Computed values

We ran r²SCAN on rhombohedral CdZrO3 (cadmium zirconate) (R-3) and found that its E_f is -2.71 eV per atom. We ran r²SCAN on tetragonal VZrSrGeO (P4/nmm) and found that its E_f is -1.50 eV per atom.